Q: What does DFT (PBE) give for trigonal Te ((0001) in-plane biaxial strain of +2%, no out-of-plane cell relaxation)?
A: The lowest optical phonon at the zone centre (negative if imaginary) is 78.68 cm⁻¹.

Task: estimate the rev-vdW-DF2 result for BN (space group P-6m2).
Answer: lowest optical phonon at the zone centre (negative if imaginary) 48.85 cm⁻¹

Task: estimate the DFT (PBE) result for half-Heusler LiMgAs.
Answer: lowest optical phonon at the zone centre (negative if imaginary) 240.1 cm⁻¹, mean electronic relative permittivity 7.935, long-wavelength refractive index (mean over directions) 2.817 and birefringence (extraordinary less ordinary index) 0.000

Task: estimate the DFT (PBEsol) result for SnCdSi₂O₆ (space group C2/c, No. 15).
Answer: lowest optical phonon at the zone centre (negative if imaginary) 61.33 cm⁻¹, mean electronic relative permittivity 3.987 and long-wavelength refractive index (mean over directions) 1.997

Q: What does DFT (PBE) give for cubic CsPbF₃ (space group Pm-3m, No. 221) ((001) in-plane biaxial strain of +1.5%, no out-of-plane cell relaxation) (remark: doubtful)?
A: The lowest optical phonon at the zone centre (negative if imaginary) is -27.57 cm⁻¹.

Q: What does rVV10 give for WMo3Te8 (space group Imm2)?
A: The lowest optical phonon at the zone centre (negative if imaginary) is 22.28 cm⁻¹.

Q: What does Stillinger-Weber (force field) give for ordered Cd₀.₅Zn₀.₅Se₀.₅Te₀.₅ (space group Pmm2, No. 25) ((001) in-plane biaxial strain of -2%)?
A: The lowest optical phonon at the zone centre (negative if imaginary) is 97.15 cm⁻¹.

Q: What does MACE-MPA-0 (machine-learned potential) give for V2Fe3CoGa2 (space group R3m)?
A: The lowest optical phonon at the zone centre (negative if imaginary) is 138.0 cm⁻¹.

Q: What does DFT (PBEsol) give for hcp Y?
A: The lowest optical phonon at the zone centre (negative if imaginary) is 89.81 cm⁻¹.

Task: estimate the MACE-MPA-0 (machine-learned potential) result for ordered Mg₀.₈Zn₀.₂S (space group C2/m, No. 12).
Answer: lowest optical phonon at the zone centre (negative if imaginary) 63.31 cm⁻¹

Q: What does DFT (PBE) give for Sc₂GaN₃ (space group Immm, No. 71) (at p = 10 GPa)?
A: The lowest optical phonon at the zone centre (negative if imaginary) is 136.5 cm⁻¹, the mean electronic relative permittivity is 9.656 and the long-wavelength refractive index (mean over directions) is 3.107.

Q: What does PET-OMAD-S (machine-learned potential) give for HfNb₂Si₆ (space group C222, No. 21)?
A: The lowest optical phonon at the zone centre (negative if imaginary) is 114.3 cm⁻¹.

Q: What does vdW-DF-cx give for C (space group Fd-3m) (+1.2% biaxial strain in the (001) plane)?
A: The lowest optical phonon at the zone centre (negative if imaginary) is 1268 cm⁻¹.

Task: estimate the DFT (PBE) result for zircon-type YAsO₄ (+1.6% uniaxial deformation along [100], cell otherwise fixed).
Answer: lowest optical phonon at the zone centre (negative if imaginary) 105.6 cm⁻¹, mean electronic relative permittivity 3.583 and long-wavelength refractive index (mean over directions) 1.893

Q: What does GFN1-xTB (tight binding) give for Ga3AlAs3Sb (space group Pmm2)?
A: The lowest optical phonon at the zone centre (negative if imaginary) is 32.24 cm⁻¹.

Task: estimate the DFT (PBEsol) result for Ag₃NbS₄ (space group P-43m, No. 215).
Answer: lowest optical phonon at the zone centre (negative if imaginary) 50.18 cm⁻¹

Q: What does DFT (PBE) give for Pb2HfTiO6 (space group Pmm2)?
A: The lowest optical phonon at the zone centre (negative if imaginary) is -45.45 cm⁻¹ and the mean electronic relative permittivity is 6.291.

Task: estimate the MEAM (force field) result for hcp Mg ((11-20) in-plane biaxial strain of -3.6%, no out-of-plane cell relaxation).
Answer: lowest optical phonon at the zone centre (negative if imaginary) 146.6 cm⁻¹

Q: What does MACE-MPA-0 (machine-learned potential) give for CSi₂N₄ (space group P2₁/m, No. 11)?
A: The lowest optical phonon at the zone centre (negative if imaginary) is -289.5 cm⁻¹.

Q: What does MACE-MPA-0 (machine-learned potential) give for TaSbSe₅ (space group P2/m, No. 10)?
A: The lowest optical phonon at the zone centre (negative if imaginary) is -91.74 cm⁻¹.

Task: estimate the MACE-MPA-0+D3(BJ) (machine-learned potential) result for Sr₂InSbO₆ (space group P4/mmm, No. 123).
Answer: lowest optical phonon at the zone centre (negative if imaginary) 39.58 cm⁻¹

Task: estimate the PET-OMat-S (machine-learned potential) result for Cs2Fe3ZrF12 (space group R-3m).
Answer: lowest optical phonon at the zone centre (negative if imaginary) -174.2 cm⁻¹

Q: What does SevenNet-0 (machine-learned potential) give for ordered Sn₀.₂₅Si₀.₇₅O₂ (space group C2, No. 5)?
A: The lowest optical phonon at the zone centre (negative if imaginary) is 67.18 cm⁻¹.

Q: What does MACE-MPA-0 (machine-learned potential) give for WSiC₂ (space group R3m, No. 160)?
A: The lowest optical phonon at the zone centre (negative if imaginary) is 151.5 cm⁻¹.

Task: estimate the DFT (PBEsol) result for ordered In₀.₅Ga₀.₂₅Al₀.₂₅As (space group P-4m2, No. 115).
Answer: lowest optical phonon at the zone centre (negative if imaginary) 48.85 cm⁻¹

Task: estimate the DFT (PBEsol) result for a sheet of FeBrCl.
Answer: lowest optical phonon at the zone centre (negative if imaginary) -37.15 cm⁻¹

Q: What does DFT (PBEsol) give for 2H-CuGaO₂?
A: The lowest optical phonon at the zone centre (negative if imaginary) is 54.27 cm⁻¹.

Task: estimate the PW91 result for hexagonal InGaO₃ (space group P6₃/mmc, No. 194).
Answer: lowest optical phonon at the zone centre (negative if imaginary) 87.19 cm⁻¹

Task: estimate the EAM (force field) result for PdCuAl₂ (space group P-3m1, No. 164).
Answer: lowest optical phonon at the zone centre (negative if imaginary) 112.3 cm⁻¹

Task: estimate the PET-OMAD-S (machine-learned potential) result for YInAlAs₃ (space group I4mm, No. 107).
Answer: lowest optical phonon at the zone centre (negative if imaginary) -69.78 cm⁻¹

Task: estimate the PET-OMat-S (machine-learned potential) result for spinel ZnCr2S4 (space group Fd-3m) (-1% uniaxial strain along [001]).
Answer: lowest optical phonon at the zone centre (negative if imaginary) 118.2 cm⁻¹

Task: estimate the MACE-MPA-0 (machine-learned potential) result for L12 NbRu₃ (space group Pm-3m, No. 221) (at p = 10 GPa).
Answer: lowest optical phonon at the zone centre (negative if imaginary) 90.66 cm⁻¹